Calculated properties

Formula & Symmetry & Functional & AFQMC cohesive energy [eV/atom] & Ratio of the correlation contribution to the total cohesive energy [%] \\
\hline
GaAlO3 & R-3 & AFQMC on cohesion (with the RPA's size correction) & 5.70 & 34 \\
rhombohedral BC6N & R3m & AFQMC on cohesion (with the RPA's size correction) & 7.22 & 31 \\
tetragonal Ag2BeSiO4 & I-4 & AFQMC on cohesion (with the RPA's size correction) & 5.10 & 35 \\
monoclinic magnesium dimolybdate (MgMo2O7) & C2 & AFQMC on cohesion (with the RPA's size correction) & 5.56 & 54 \\